How well do first-principles methods describe K2RuCl6 (Fm-3m)?

### Density
| source | value | notes |
|---|---|---|
| DFT (PBE) | 2.64 g/cm³ | calculated |
| experiment | 2.782 g/cm³ | - |